Computed values

compound  symmetry  system  method  remark  wavenumber of the lowest-lying optical phonon at the Brillouin zone centre (negative if imaginary) [cm⁻¹]
Zr2P2O  C2/m  -3% biaxial strain in the (100) plane  PET-MAD-S 1.6 (machine-learned potential)  -  104.1
Mg2Cu3Sb  R-3m, rhombohedral  -  DFT-HSE06  -  53.70
La3YSb4  Cmmm, orthorhombic  -  MACE-MPA-0 (machine-learned potential)  -  60.39
Cd4Bi  P-3m1, trigonal  -  DFT-HSE06  -  13.15
YMoSn  P4/nmm  -  SevenNet-l3i5 (machine-learned potential)  doubtful: it relaxed to a cell whose proportions differ from the given one's by over 8%  -86.86
chalcopyrite ZnGeSb2  -  (001) in-plane biaxial strain of +3%, no out-of-plane cell relaxation  DFT-PBEsol  -  52.61
GaAl3AsBi3  P3m1, trigonal  -  DFT-r2SCAN  -  30.96
Rb3YCl6  R-3, rhombohedral  constrained to the Rb3LaCl6 lattice  DFT-HSE06  -  47.53